{"compound": "CsSn₆Te₈", "space_group": "C2/m", "system": "start: r²SCAN", "method": "G0W0 from r²SCAN", "quasiparticle residue ZF at the Fermi surface in G₀W₀ starting from r2SCAN": 0.705, "G0W0 band narrowing at the Fermi level (r2SCAN starting point) [%]": -1, "G0W0 occupied bandwidth (r2SCAN starting point) [eV]": 7.99}
{"compound": "Pd5InSe2", "space_group": "I4/mmm", "method": "r²SCAN+rVV10", "shear modulus [GPa]": 30, "Young modulus [GPa]": 78}
{"compound": "Sr₂FeAlO₆", "space_group": "P4/mmm", "method": "r²SCAN+U", "formation energy per atom [eV per atom]": -2.60}
{"compound": "ThTa₂O₇", "space_group": "C2/m", "method": "hybrid DFT (HSE06)", "static relative permittivity": 28.4}
{"compound": "Ga4GeSb2Te", "space_group": "I-42m", "system": "(102) surface", "method": "r²SCAN+rVV10", "E_vac − E_VBM [eV]": 4.79}
{"compound": "MgZnSeS", "space_group": "P3m1", "method": "Meep, on r²SCAN with the gap of HSE06", "zone efficiency of a planar lens at 633 nm [%]": 43.9}
{"compound": "Sn₃WO₆", "space_group": "C2/c", "method": "r²SCAN+rVV10", "bulk modulus K [GPa]": 34}
{"compound": "L10 PtCd", "method": "r²SCAN, with independent particles", "film extinction coefficient at 365 nm": 2.36, "n_film(365 nm)": 1.89}
{"compound": "BaTa₄O₆", "space_group": "P4/mmm", "method": "DFT (r2SCAN)", "formation energy per atom [eV per atom]": -2.67}
{"compound": "CaSnGeO₅", "space_group": "P1̄", "method": "DFT (r2SCAN)", "formation energy per atom [eV per atom]": -2.30}
{"compound": "CuZn₃Te₄", "space_group": "P4̄3m", "method": "Ziman's formula (on r²SCAN's electron-phonon coupling, with PBEsol's spin-orbit correction)", "temperature coefficient of the phonon-limited resistivity at 300 K (r2SCAN, with any spin-orbit correction) [% per K]": 0.351}
{"compound": "AgHg₂InTe₄", "space_group": "I4̄2m", "method": "hybrid DFT (HSE06)", "calculated minimum direct band gap [eV]": 0.43}
{"compound": "Hg₈Bi", "space_group": "P1̄", "method": "r²SCAN+rVV10, from the optical spectrum", "ωp,intra [eV]": 6.10}
{"compound": "In₄GeSb₂Te", "space_group": "I4̄2m", "method": "r²SCAN, intrinsic part, bands filled at 300 K", "r2SCAN spin Hall conductivity with spin polarization parallel to the spin current [ħ/e S/cm]": 3, "σSH (r2SCAN) [ħ/e S/cm]": 5}
{"compound": "chalcopyrite AgGaTe₂", "method": "the Wannier-Mott model (on r²SCAN's masses and permittivity)", "remark": "by the Wannier-Mott model", "calculated exciton binding energy included in the optical gap [eV]": 0.01}
{"compound": "TlUO₂(HSeO₃)(SeO₃)", "space_group": "P2₁/c", "method": "hybrid DFT (HSE06)", "calculated energy gap [eV]": 3.86}